Simulation summary

Q: What does r2SCAN meta-GGA give for Y5RuIr2 (#55)?
A: The Fermi-level DOS projected onto Y 4d orbitals (per eV per Y atom) is 0.60, the Fermi-level DOS projected onto Ru 4d orbitals (per eV per Ru atom) is 0.17 and the Fermi-level DOS projected onto Ir 5d orbitals (per eV per Ir atom) is 0.23.